yttrium(III) selenide (space group #164)
functional: GGA-PBEsol
shear modulus (VRH average): 14.50 GPa
E_Hill: 40.29 GPa
elastic tensor component C11: 78.64 GPa
elastic tensor component C12: 55.30 GPa
elastic tensor component C13: 53.03 GPa